Relaxed structures from a DFT study of In on Ta's site at the 1/2⟨111⟩ edge dislocation in Ta (Im-3m)

They can include metastable forms and reference structures, such as a clean host or a free molecule. Learned potentials proposed many of the starting structures, and made any amorphous part.

The defect in the dipole's cell (InTa413), relaxed in PBEsol with the first 233 atoms held:
414
Lattice="32.7401 0 0 0.522 27.8847 -2.6796 0 0 8.0389" pbc="T T T"
Ta 11.855 17.828 -1.352
Ta 6.124 22.392 -1.351
Ta 9.01 22.459 -1.354
Ta 11.891 22.471 -1.352
Ta 3.021 26.77 -1.357
Ta 6.016 26.922 -1.368
Ta 8.977 27.024 -1.365
Ta 6.289 17.736 -1.341
Ta 9.064 17.816 -1.35
Ta 11.919 27.045 -1.347
Ta 14.866 26.98 -1.337
Ta 6.184 5.792 -0.051
Ta 9.29 5.956 -0.074
Ta 5.526 10.532 -0.064
Ta 8.22 10.731 -0.057
Ta 0.45 1.016 0.001
Ta 18.372 1.148 -0.014
Ta 3.452 1.175 -0.011
Ta 6.456 1.334 -0.024
Ta 15.372 1.312 -0.002
Ta 9.433 1.44 -0.022
Ta 12.394 1.43 0
Ta 24.4 5.441 -0.013
Ta 27.278 5.415 -0.011
Ta 30.16 5.448 -0.01
Ta 0.31 5.53 -0.017
Ta 21.514 5.519 -0.007
Ta 3.221 5.647 -0.031
Ta 18.609 5.633 0.006
Ta 15.654 5.775 0.022
Ta 32.836 10.195 -0.029
Ta 2.827 10.346 -0.049
Ta 16.301 10.52 0.037
Ta 13.612 10.721 0.035
Ta 10.917 10.816 -0.008
Ta 5.425 15.317 -0.012
Ta 8.166 15.443 -0.017
Ta 13.68 15.44 -0.005
Ta 10.923 15.487 -0.01
Ta 5.278 20.05 0.007
Ta 8.097 20.133 -0.005
Ta 13.757 20.134 -0.019
Ta 10.927 20.164 -0.012
Ta 5.075 24.625 -0.025
Ta 8.014 24.724 -0.022
Ta 13.852 24.733 -0.004
Ta 10.933 24.766 -0.014
Ta 12.561 5.95 0.053
Ta 7.46 8.271 1.176
Ta 10.058 8.4 1.231
Ta 26.304 3.124 1.326
Ta 29.222 3.143 1.336
Ta 23.382 3.18 1.318
Ta 32.152 3.226 1.341
Ta 20.44 3.291 1.316
Ta 2.375 3.358 1.334
Ta 17.459 3.445 1.331
Ta 5.379 3.523 1.317
Ta 14.437 3.62 1.349
Ta 8.407 3.675 1.308
Ta 11.422 3.705 1.332
Ta 26.337 7.727 1.329
Ta 29.168 7.74 1.324
Ta 23.509 7.775 1.338
Ta 31.992 7.807 1.313
Ta 2.052 7.918 1.29
Ta 4.8 8.064 1.252
Ta 4.556 12.866 1.307
Ta 7.261 13.045 1.297
Ta 10 13.134 1.318
Ta 7.211 17.77 1.335
Ta 9.994 17.827 1.328
Ta 12.784 17.816 1.326
Ta 4.193 22.325 1.336
Ta 7.087 22.419 1.327
Ta 9.971 22.469 1.326
Ta 12.85 22.462 1.329
Ta 4.022 26.824 1.318
Ta 15.854 26.941 1.343
Ta 7.006 26.964 1.311
Ta 9.959 27.041 1.319
Ta 12.899 27.032 1.338
Ta 20.7 7.869 1.353
Ta 17.931 8 1.388
Ta 15.235 8.176 1.435
Ta 15.479 12.982 1.357
Ta 12.756 13.113 1.352
Ta 4.455 17.65 1.35
Ta 12.629 8.385 1.503
Ta 4.202 5.692 2.644
Ta 7.202 5.856 2.614
Ta 10.363 5.958 2.646
Ta 1.011 10.242 2.645
Ta 3.728 10.404 2.624
Ta 6.424 10.602 2.617
Ta 9.121 10.777 2.63
Ta 1.449 1.067 2.677
Ta 4.454 1.229 2.664
Ta 16.371 1.258 2.674
Ta 7.45 1.376 2.654
Ta 13.385 1.398 2.68
Ta 10.42 1.453 2.664
Ta 25.359 5.426 2.667
Ta 28.238 5.42 2.67
Ta 22.477 5.488 2.669
Ta 31.122 5.47 2.668
Ta 1.277 5.566 2.659
Ta 19.581 5.592 2.681
Ta 16.645 5.724 2.694
Ta 13.601 5.907 2.734
Ta 17.199 10.456 2.713
Ta 14.51 10.66 2.716
Ta 11.815 10.803 2.696
Ta 3.613 15.205 2.676
Ta 6.336 15.366 2.664
Ta 14.595 15.405 2.675
Ta 9.084 15.467 2.664
Ta 11.843 15.481 2.672
Ta 6.216 20.083 2.682
Ta 9.04 20.15 2.671
Ta 11.871 20.161 2.666
Ta 3.096 24.533 2.661
Ta 6.058 24.664 2.655
Ta 8.988 24.746 2.66
Ta 14.828 24.707 2.678
Ta 11.906 24.763 2.67
Ta 8.321 8.349 3.827
Ta 5.696 8.124 3.917
Ta 27.276 3.122 4.009
Ta 21.424 3.248 3.995
Ta 24.357 3.154 4
Ta 30.196 3.165 4.017
Ta 0.395 3.265 4.02
Ta 3.371 3.411 4.008
Ta 18.457 3.39 4.005
Ta 6.389 3.582 3.99
Ta 15.448 3.561 4.022
Ta 9.412 3.696 3.997
Ta 12.428 3.689 4.02
Ta 27.281 7.724 4.008
Ta 0.189 7.84 3.988
Ta 21.633 7.833 4.026
Ta 24.45 7.754 4.015
Ta 30.111 7.757 4.001
Ta 2.975 7.963 3.957
Ta 10.906 8.393 4.021
Ta 2.755 12.745 3.994
Ta 5.456 12.93 3.983
Ta 8.17 13.087 3.979
Ta 10.92 13.139 4.009
Ta 13.668 13.081 4.038
Ta 5.37 17.695 4.024
Ta 8.136 17.797 4.011
Ta 10.925 17.831 4.008
Ta 13.711 17.797 4.004
Ta 5.159 22.36 4.012
Ta 8.049 22.442 4.005
Ta 13.809 22.446 4.009
Ta 10.931 22.473 4.006
Ta 2.019 26.716 4.007
Ta 5.021 26.875 3.994
Ta 16.845 26.896 4.022
Ta 7.993 26.998 3.992
Ta 10.939 27.048 4.005
Ta 13.882 27.01 4.021
Ta 18.849 7.953 4.055
Ta 16.126 8.109 4.093
Ta 13.497 8.335 4.184
Ta 17.372 1.202 5.349
Ta 5.456 1.284 5.339
Ta 8.444 1.413 5.335
Ta 26.318 5.417 5.347
Ta 29.198 5.43 5.35
Ta 23.439 5.462 5.347
Ta 32.085 5.498 5.346
Ta 2.246 5.605 5.333
Ta 5.189 5.74 5.317
Ta 8.249 5.922 5.276
Ta 1.921 10.292 5.318
Ta 4.627 10.466 5.299
Ta 7.32 10.672 5.3
Ta 10.018 10.806 5.327
Ta 7.25 15.409 5.342
Ta 10.004 15.482 5.346
Ta 12.814 20.15 5.343
Ta 9.983 20.16 5.349
Ta 4.088 24.581 5.337
Ta 7.038 24.697 5.336
Ta 9.961 24.76 5.342
Ta 32.195 0.968 5.363
Ta 2.45 1.121 5.352
Ta 11.407 1.449 5.353
Ta 14.378 1.357 5.36
Ta 20.549 5.554 5.356
Ta 17.63 5.677 5.368
Ta 14.644 5.837 5.394
Ta 11.507 5.959 5.377
Ta 18.097 10.394 5.388
Ta 15.404 10.589 5.397
Ta 12.712 10.77 5.39
Ta 4.518 15.263 5.351
Ta 12.762 15.465 5.354
Ta 4.345 20.013 5.374
Ta 7.156 20.11 5.358
Ta 12.879 24.753 5.352
Ta 9.189 8.391 6.52
Ta 3.892 8.011 6.624
Ta 6.586 8.191 6.572
Ta 25.331 3.135 6.682
Ta 28.249 3.129 6.692
Ta 22.405 3.211 6.675
Ta 31.172 3.193 6.699
Ta 1.382 3.31 6.697
Ta 19.451 3.338 6.679
Ta 4.373 3.466 6.682
Ta 16.456 3.501 6.696
Ta 7.401 3.637 6.664
Ta 10.419 3.708 6.684
Ta 13.432 3.663 6.708
Ta 25.393 7.737 6.691
Ta 28.225 7.728 6.686
Ta 22.569 7.802 6.701
Ta 31.052 7.78 6.677
Ta 1.123 7.877 6.66
Ta 19.771 7.909 6.722
Ta 3.656 12.804 6.67
Ta 6.357 12.991 6.659
Ta 14.575 13.037 6.719
Ta 9.083 13.117 6.666
Ta 11.839 13.132 6.7
Ta 17.023 8.051 6.76
Ta 14.357 8.252 6.83
Ta 11.758 8.401 6.805
Ta 25.49 17.118 -1.392
Ta 22.806 17.297 -1.4
Ta 20.103 17.487 -1.392
Ta 17.384 17.646 -1.373
Ta 14.632 17.767 -1.359
Ta 26.738 21.926 -1.353
Ta 23.575 22.035 -1.397
Ta 20.568 22.207 -1.371
Ta 17.65 22.335 -1.358
Ta 14.766 22.426 -1.352
Ta 23.831 26.524 -1.364
Ta 20.843 26.683 -1.355
Ta 28.176 17.104 -1.335
Ta 30.883 17.226 -1.306
Ta 0.838 17.421 -1.308
Ta 3.547 17.597 -1.324
Ta 30.007 21.981 -1.291
Ta 33.037 22.153 -1.325
Ta 3.228 22.287 -1.338
Ta 26.8 26.433 -1.347
Ta 29.766 26.48 -1.335
Ta 32.757 26.612 -1.345
Ta 17.843 26.846 -1.34
Ta 24.682 19.562 -0.248
Ta 22.065 19.77 -0.103
Ta 19.343 19.932 -0.065
Ta 27.268 0.84 -0.005
Ta 24.328 0.875 -0.023
Ta 30.215 0.893 0.004
Ta 21.368 0.989 -0.027
Ta 24.496 10.088 -0.008
Ta 27.284 10.056 -0.014
Ta 30.071 10.093 -0.016
Ta 21.731 10.19 0.004
Ta 18.999 10.336 0.021
Ta 27.298 14.723 -0.03
Ta 24.542 14.811 -0.033
Ta 30.035 14.809 0.015
Ta 21.82 14.955 -0.041
Ta 32.747 14.96 0.011
Ta 2.711 15.146 0
Ta 19.127 15.145 -0.023
Ta 16.416 15.309 -0.011
Ta 27.279 19.484 0.04
Ta 2.498 19.925 0.034
Ta 16.567 20.052 -0.034
Ta 25.773 24.183 -0.006
Ta 28.816 24.193 0.003
Ta 22.756 24.321 -0.022
Ta 31.843 24.32 0.003
Ta 2.106 24.484 -0.014
Ta 19.756 24.497 -0.006
Ta 16.785 24.641 0.002
Ta 32.518 19.766 0.065
Ta 29.873 19.558 0.154
Ta 26.363 12.402 1.325
Ta 29.123 12.425 1.332
Ta 23.609 12.477 1.321
Ta 31.87 12.525 1.332
Ta 20.883 12.624 1.332
Ta 1.852 12.686 1.319
Ta 18.179 12.795 1.344
Ta 26.394 17.026 1.274
Ta 23.681 17.226 1.277
Ta 21.006 17.427 1.285
Ta 18.291 17.592 1.297
Ta 15.552 17.733 1.315
Ta 27.976 21.948 1.337
Ta 24.576 21.974 1.263
Ta 1.278 22.202 1.348
Ta 21.546 22.161 1.299
Ta 18.618 22.3 1.315
Ta 15.726 22.4 1.324
Ta 27.785 26.429 1.345
Ta 24.827 26.479 1.321
Ta 30.762 26.52 1.343
Ta 21.843 26.624 1.322
Ta 1.022 26.666 1.331
Ta 18.841 26.793 1.336
Ta 29.076 17.138 1.363
Ta 31.788 17.283 1.372
Ta 1.739 17.484 1.368
Ta 31.047 22.048 1.373
In 25.527 19.448 2.52
Ta 22.841 19.709 2.535
Ta 25.452 14.759 2.645
Ta 22.728 14.907 2.638
Ta 20.202 19.883 2.618
Ta 17.486 20.015 2.642
Ta 23.781 24.246 2.645
Ta 28.248 0.846 2.679
Ta 22.358 0.944 2.653
Ta 25.31 0.852 2.662
Ta 31.203 0.928 2.685
Ta 19.373 1.095 2.661
Ta 22.649 10.149 2.679
Ta 25.423 10.069 2.668
Ta 28.213 10.062 2.667
Ta 30.996 10.123 2.661
Ta 19.905 10.284 2.694
Ta 28.203 14.766 2.673
Ta 30.939 14.85 2.696
Ta 0.907 15.024 2.686
Ta 20.024 15.082 2.651
Ta 17.321 15.256 2.665
Ta 0.678 19.824 2.734
Ta 3.421 19.971 2.704
Ta 14.692 20.111 2.657
Ta 26.796 24.162 2.684
Ta 29.818 24.224 2.688
Ta 20.749 24.44 2.671
Ta 32.843 24.376 2.678
Ta 17.767 24.598 2.681
Ta 28.206 19.51 2.789
Ta 30.79 19.625 2.796
Ta 24.528 12.442 3.997
Ta 27.285 12.402 4.004
Ta 30.041 12.451 4.01
Ta 21.789 12.572 4.004
Ta 32.78 12.574 4.008
Ta 19.078 12.736 4.02
Ta 16.379 12.92 4.032
Ta 24.567 17.113 3.986
Ta 27.296 17.09 3.998
Ta 29.984 17.175 4.045
Ta 21.892 17.364 3.961
Ta 2.643 17.543 4.042
Ta 19.191 17.535 3.979
Ta 16.468 17.691 3.992
Ta 25.701 21.955 3.99
Ta 22.546 22.101 3.968
Ta 32.043 22.106 4.049
Ta 2.255 22.244 4.026
Ta 19.58 22.261 4
Ta 16.687 22.371 4.004
Ta 25.818 26.453 4
Ta 28.775 26.451 4.027
Ta 22.844 26.564 3.997
Ta 31.754 26.56 4.019
Ta 19.841 26.737 4.011
Ta 32.683 17.352 4.055
Ta 28.951 21.944 4.063
Ta 23.843 19.639 5.138
Ta 26.289 0.84 5.347
Ta 23.344 0.903 5.334
Ta 20.372 1.036 5.337
Ta 26.353 10.058 5.346
Ta 29.143 10.074 5.345
Ta 31.917 10.155 5.336
Ta 23.625 14.823 5.333
Ta 26.367 14.764 5.331
Ta 20.921 15.024 5.325
Ta 18.223 15.199 5.341
Ta 26.463 19.484 5.29
Ta 21.169 19.83 5.273
Ta 18.42 19.976 5.319
Ta 15.629 20.085 5.334
Ta 24.785 24.225 5.344
Ta 21.758 24.376 5.346
Ta 29.231 0.867 5.361
Ta 23.571 10.117 5.356
Ta 20.815 10.233 5.367
Ta 29.124 14.779 5.368
Ta 31.844 14.904 5.373
Ta 1.807 15.084 5.363
Ta 15.504 15.359 5.352
Ta 1.581 19.876 5.404
Ta 27.794 24.175 5.357
Ta 30.823 24.263 5.37
Ta 1.107 24.429 5.352
Ta 18.758 24.549 5.356
Ta 15.803 24.677 5.36
Ta 29.031 19.516 5.497
Ta 31.635 19.699 5.459
Ta 25.444 12.423 6.679
Ta 28.205 12.406 6.686
Ta 22.699 12.521 6.682
Ta 30.955 12.486 6.691
Ta 0.947 12.628 6.683
Ta 19.98 12.682 6.695
Ta 17.278 12.856 6.708

The defect in the dipole's cell (InTa413), relaxed in PBEsol with the first 231 atoms held:
414
Lattice="32.7401 0 0 0.522 27.8847 -2.6796 0 0 8.0389" pbc="T T T"
Ta 11.855 17.828 -1.352
Ta 14.636 17.769 -1.359
Ta 14.77 22.425 -1.352
Ta 9.01 22.459 -1.354
Ta 11.891 22.471 -1.352
Ta 6.016 26.922 -1.368
Ta 8.977 27.024 -1.365
Ta 6.289 17.736 -1.341
Ta 9.064 17.816 -1.35
Ta 11.919 27.045 -1.347
Ta 14.866 26.98 -1.337
Ta 6.184 5.792 -0.051
Ta 9.29 5.956 -0.074
Ta 5.526 10.532 -0.064
Ta 8.22 10.731 -0.057
Ta 18.372 1.148 -0.014
Ta 3.452 1.175 -0.011
Ta 6.456 1.334 -0.024
Ta 15.372 1.312 -0.002
Ta 9.433 1.44 -0.022
Ta 12.394 1.43 0
Ta 24.4 5.441 -0.013
Ta 30.16 5.448 -0.01
Ta 0.31 5.53 -0.017
Ta 21.514 5.519 -0.007
Ta 3.221 5.647 -0.031
Ta 18.609 5.633 0.006
Ta 15.654 5.775 0.022
Ta 24.496 10.09 -0.008
Ta 27.282 10.057 -0.012
Ta 30.071 10.093 -0.016
Ta 21.73 10.191 0.004
Ta 32.836 10.195 -0.029
Ta 2.827 10.346 -0.049
Ta 18.999 10.337 0.022
Ta 16.301 10.52 0.037
Ta 13.612 10.721 0.035
Ta 10.917 10.816 -0.008
Ta 5.425 15.317 -0.012
Ta 16.416 15.313 -0.011
Ta 8.166 15.443 -0.017
Ta 13.68 15.44 -0.005
Ta 10.923 15.487 -0.01
Ta 8.097 20.133 -0.005
Ta 13.757 20.134 -0.019
Ta 16.574 20.053 -0.031
Ta 10.927 20.164 -0.012
Ta 8.014 24.724 -0.022
Ta 13.852 24.733 -0.004
Ta 10.933 24.766 -0.014
Ta 12.561 5.95 0.053
Ta 7.46 8.271 1.176
Ta 10.058 8.4 1.231
Ta 20.44 3.291 1.316
Ta 2.375 3.358 1.334
Ta 17.459 3.445 1.331
Ta 5.379 3.523 1.317
Ta 14.437 3.62 1.349
Ta 8.407 3.675 1.308
Ta 11.422 3.705 1.332
Ta 26.337 7.727 1.329
Ta 29.168 7.74 1.324
Ta 23.509 7.775 1.338
Ta 31.992 7.807 1.313
Ta 2.052 7.918 1.29
Ta 4.8 8.064 1.252
Ta 20.884 12.626 1.33
Ta 1.853 12.686 1.319
Ta 18.179 12.797 1.345
Ta 4.556 12.866 1.307
Ta 7.261 13.045 1.297
Ta 10 13.134 1.318
Ta 15.557 17.735 1.316
Ta 7.211 17.77 1.335
Ta 9.994 17.827 1.328
Ta 12.784 17.816 1.326
Ta 7.087 22.419 1.327
Ta 15.732 22.398 1.326
Ta 9.971 22.469 1.326
Ta 12.85 22.462 1.329
Ta 15.854 26.941 1.343
Ta 7.006 26.964 1.311
Ta 9.959 27.041 1.319
Ta 12.899 27.032 1.338
Ta 20.7 7.869 1.353
Ta 17.931 8 1.388
Ta 15.235 8.176 1.435
Ta 15.479 12.982 1.357
Ta 12.756 13.113 1.352
Ta 12.629 8.385 1.503
Ta 4.202 5.692 2.644
Ta 7.202 5.856 2.614
Ta 10.363 5.958 2.646
Ta 1.011 10.242 2.645
Ta 3.728 10.404 2.624
Ta 6.424 10.602 2.617
Ta 9.121 10.777 2.63
Ta 4.454 1.229 2.664
Ta 16.371 1.258 2.674
Ta 7.45 1.376 2.654
Ta 13.385 1.398 2.68
Ta 10.42 1.453 2.664
Ta 25.359 5.426 2.667
Ta 22.477 5.488 2.669
Ta 31.122 5.47 2.668
Ta 1.277 5.566 2.659
Ta 19.581 5.592 2.681
Ta 16.645 5.724 2.694
Ta 13.601 5.907 2.734
Ta 25.423 10.071 2.669
Ta 28.213 10.061 2.667
Ta 30.996 10.12 2.661
Ta 22.649 10.151 2.679
Ta 19.905 10.285 2.695
Ta 17.199 10.456 2.713
Ta 14.51 10.66 2.716
Ta 11.815 10.803 2.696
Ta 17.322 15.259 2.665
Ta 6.336 15.366 2.664
Ta 14.595 15.405 2.675
Ta 9.084 15.467 2.664
Ta 11.843 15.481 2.672
Ta 9.04 20.15 2.671
Ta 14.699 20.112 2.657
Ta 11.871 20.161 2.666
Ta 8.988 24.746 2.66
Ta 14.828 24.707 2.678
Ta 11.906 24.763 2.67
Ta 8.321 8.349 3.827
Ta 5.696 8.124 3.917
Ta 3.371 3.411 4.008
Ta 18.457 3.39 4.005
Ta 6.389 3.582 3.99
Ta 15.448 3.561 4.022
Ta 9.412 3.696 3.997
Ta 12.428 3.689 4.02
Ta 27.281 7.724 4.008
Ta 0.189 7.84 3.988
Ta 21.633 7.833 4.026
Ta 24.45 7.754 4.015
Ta 30.111 7.757 4.001
Ta 2.975 7.963 3.957
Ta 10.906 8.393 4.021
Ta 2.755 12.745 3.994
Ta 19.079 12.739 4.021
Ta 5.456 12.93 3.983
Ta 16.379 12.921 4.033
Ta 8.17 13.087 3.979
Ta 10.92 13.139 4.009
Ta 13.668 13.081 4.038
Ta 16.476 17.695 3.991
Ta 8.136 17.797 4.011
Ta 10.925 17.831 4.008
Ta 13.711 17.797 4.004
Ta 8.049 22.442 4.005
Ta 13.809 22.446 4.009
Ta 10.931 22.473 4.006
Ta 16.845 26.896 4.022
Ta 7.993 26.998 3.992
Ta 10.939 27.048 4.005
Ta 13.882 27.01 4.021
Ta 18.849 7.953 4.055
Ta 16.126 8.109 4.093
Ta 13.497 8.335 4.184
Ta 17.372 1.202 5.349
Ta 5.456 1.284 5.339
Ta 8.444 1.413 5.335
Ta 29.198 5.43 5.35
Ta 23.439 5.462 5.347
Ta 32.085 5.498 5.346
Ta 2.246 5.605 5.333
Ta 5.189 5.74 5.317
Ta 8.249 5.922 5.276
Ta 26.352 10.06 5.348
Ta 29.143 10.073 5.346
Ta 31.918 10.155 5.336
Ta 1.921 10.292 5.318
Ta 4.627 10.466 5.299
Ta 7.32 10.672 5.3
Ta 10.018 10.806 5.327
Ta 18.225 15.203 5.339
Ta 7.25 15.409 5.342
Ta 10.004 15.482 5.346
Ta 12.814 20.15 5.343
Ta 15.638 20.085 5.333
Ta 9.983 20.16 5.349
Ta 7.038 24.697 5.336
Ta 9.961 24.76 5.342
Ta 11.407 1.449 5.353
Ta 14.378 1.357 5.36
Ta 20.549 5.554 5.356
Ta 17.63 5.677 5.368
Ta 14.644 5.837 5.394
Ta 11.507 5.959 5.377
Ta 23.571 10.117 5.355
Ta 20.815 10.236 5.369
Ta 18.097 10.394 5.388
Ta 15.404 10.589 5.397
Ta 12.712 10.77 5.39
Ta 4.518 15.263 5.351
Ta 15.508 15.362 5.352
Ta 12.762 15.465 5.354
Ta 7.156 20.11 5.358
Ta 15.805 24.675 5.359
Ta 12.879 24.753 5.352
Ta 9.189 8.391 6.52
Ta 3.892 8.011 6.624
Ta 6.586 8.191 6.572
Ta 1.382 3.31 6.697
Ta 19.451 3.338 6.679
Ta 4.373 3.466 6.682
Ta 16.456 3.501 6.696
Ta 7.401 3.637 6.664
Ta 10.419 3.708 6.684
Ta 13.432 3.663 6.708
Ta 25.393 7.737 6.691
Ta 28.225 7.728 6.686
Ta 22.569 7.802 6.701
Ta 31.052 7.78 6.677
Ta 1.123 7.877 6.66
Ta 19.771 7.909 6.722
Ta 19.98 12.682 6.695
Ta 3.656 12.804 6.67
Ta 17.279 12.858 6.708
Ta 6.357 12.991 6.659
Ta 14.575 13.037 6.719
Ta 9.083 13.117 6.666
Ta 11.839 13.132 6.7
Ta 17.023 8.051 6.76
Ta 14.357 8.252 6.83
Ta 11.758 8.401 6.805
Ta 26.6 21.92 -1.471
Ta 25.498 17.11 -1.407
Ta 22.803 17.296 -1.411
Ta 20.113 17.491 -1.396
Ta 17.393 17.649 -1.373
Ta 23.53 22.05 -1.4
Ta 20.566 22.207 -1.374
Ta 17.654 22.33 -1.361
Ta 23.818 26.536 -1.36
Ta 29.784 26.509 -1.366
Ta 20.83 26.686 -1.351
Ta 3.021 26.77 -1.359
Ta 28.192 17.072 -1.334
Ta 30.892 17.21 -1.295
Ta 0.843 17.419 -1.297
Ta 3.548 17.6 -1.32
Ta 29.993 21.973 -1.28
Ta 33.032 22.148 -1.317
Ta 3.228 22.285 -1.338
Ta 6.124 22.392 -1.35
Ta 26.802 26.437 -1.347
Ta 32.759 26.605 -1.347
Ta 17.838 26.846 -1.34
Ta 24.723 19.538 -0.207
Ta 27.297 19.478 -0.077
Ta 22.089 19.776 -0.094
Ta 19.362 19.929 -0.058
Ta 28.826 24.283 -0.055
Ta 27.271 0.843 -0.01
Ta 24.327 0.883 -0.018
Ta 30.219 0.896 -0.004
Ta 0.451 1.015 -0.004
Ta 21.363 0.993 -0.021
Ta 27.279 5.418 -0.011
Ta 27.284 14.744 -0.017
Ta 24.539 14.8 -0.048
Ta 30.037 14.797 0.021
Ta 21.828 14.965 -0.039
Ta 32.753 14.954 0.016
Ta 2.714 15.145 0.003
Ta 19.127 15.145 -0.026
Ta 2.495 19.925 0.04
Ta 5.28 20.049 0.007
Ta 25.777 24.197 -0.024
Ta 22.755 24.322 -0.017
Ta 31.815 24.303 -0.007
Ta 2.098 24.48 -0.016
Ta 19.747 24.498 -0.008
Ta 5.075 24.625 -0.025
Ta 16.782 24.638 0.001
Ta 32.512 19.757 0.082
Ta 29.897 19.523 0.205
Ta 26.304 3.129 1.329
Ta 29.223 3.146 1.333
Ta 23.381 3.181 1.321
Ta 32.155 3.228 1.339
Ta 26.362 12.405 1.322
Ta 29.122 12.42 1.332
Ta 23.61 12.481 1.319
Ta 31.87 12.521 1.332
Ta 26.396 17.082 1.285
Ta 23.698 17.224 1.274
Ta 21.008 17.427 1.277
Ta 18.302 17.599 1.301
Ta 24.504 21.977 1.259
In 27.799 21.976 1.322
Ta 21.529 22.157 1.299
Ta 4.196 22.325 1.337
Ta 18.619 22.292 1.315
Ta 27.788 26.441 1.33
Ta 24.827 26.484 1.325
Ta 30.755 26.503 1.332
Ta 21.837 26.628 1.325
Ta 1.013 26.656 1.33
Ta 4.02 26.822 1.317
Ta 18.836 26.793 1.336
Ta 29.091 17.106 1.374
Ta 31.789 17.27 1.382
Ta 1.743 17.481 1.377
Ta 4.458 17.648 1.351
Ta 31.065 22.014 1.391
Ta 1.288 22.192 1.354
Ta 25.59 19.483 2.458
Ta 25.45 14.772 2.636
Ta 22.728 14.905 2.636
Ta 20.027 15.087 2.648
Ta 22.986 19.712 2.565
Ta 20.278 19.882 2.608
Ta 17.507 20.013 2.644
Ta 22.355 0.944 2.658
Ta 25.31 0.858 2.663
Ta 28.253 0.861 2.674
Ta 31.208 0.927 2.682
Ta 1.45 1.066 2.676
Ta 19.369 1.095 2.663
Ta 28.239 5.421 2.668
Ta 28.206 14.749 2.676
Ta 30.947 14.835 2.703
Ta 0.913 15.018 2.69
Ta 3.615 15.204 2.677
Ta 0.674 19.821 2.744
Ta 3.416 19.97 2.708
Ta 6.217 20.083 2.682
Ta 29.793 24.213 2.681
Ta 23.761 24.272 2.66
Ta 26.745 24.268 2.711
Ta 20.74 24.445 2.669
Ta 32.82 24.354 2.671
Ta 3.091 24.531 2.661
Ta 17.765 24.595 2.679
Ta 6.059 24.664 2.654
Ta 28.184 19.487 2.765
Ta 30.766 19.577 2.857
Ta 25.576 21.947 3.935
Ta 27.277 3.127 4.009
Ta 21.425 3.247 3.995
Ta 24.358 3.155 4.002
Ta 30.197 3.164 4.015
Ta 0.395 3.263 4.019
Ta 24.525 12.447 3.998
Ta 27.282 12.4 4.004
Ta 30.041 12.444 4.015
Ta 21.788 12.573 4.005
Ta 32.781 12.571 4.009
Ta 27.295 17.063 3.994
Ta 24.596 17.169 3.951
Ta 21.907 17.367 3.953
Ta 2.642 17.544 4.049
Ta 19.21 17.548 3.972
Ta 5.37 17.695 4.024
Ta 22.527 22.114 3.969
Ta 2.25 22.242 4.028
Ta 19.588 22.25 3.991
Ta 5.161 22.36 4.013
Ta 16.692 22.365 4.003
Ta 28.772 26.443 4.004
Ta 25.794 26.496 4.022
Ta 22.827 26.58 4.004
Ta 31.764 26.558 4.016
Ta 2.021 26.715 4.006
Ta 19.833 26.74 4.013
Ta 5.019 26.875 3.994
Ta 29.989 17.142 4.065
Ta 32.685 17.346 4.069
Ta 28.972 21.928 4.129
Ta 32.032 22.084 4.051
Ta 26.467 19.477 5.174
Ta 23.866 19.651 5.199
Ta 23.34 0.911 5.334
Ta 26.29 0.856 5.343
Ta 20.367 1.042 5.338
Ta 26.318 5.418 5.348
Ta 23.632 14.85 5.31
Ta 26.365 14.752 5.328
Ta 20.927 15.028 5.325
Ta 21.19 19.832 5.276
Ta 18.437 19.974 5.313
Ta 24.765 24.229 5.337
Ta 27.784 24.17 5.347
Ta 1.098 24.423 5.346
Ta 21.739 24.39 5.347
Ta 4.089 24.581 5.337
Ta 29.235 0.866 5.355
Ta 32.195 0.964 5.357
Ta 2.45 1.119 5.352
Ta 29.122 14.769 5.369
Ta 31.851 14.891 5.383
Ta 1.812 15.084 5.365
Ta 1.578 19.876 5.414
Ta 4.347 20.013 5.376
Ta 30.806 24.251 5.356
Ta 18.751 24.549 5.356
Ta 29.019 19.497 5.541
Ta 31.623 19.699 5.485
Ta 25.33 3.138 6.685
Ta 28.249 3.131 6.689
Ta 22.403 3.215 6.677
Ta 31.174 3.192 6.695
Ta 25.442 12.42 6.678
Ta 28.203 12.405 6.688
Ta 22.697 12.524 6.68
Ta 30.957 12.478 6.694
Ta 0.949 12.626 6.683
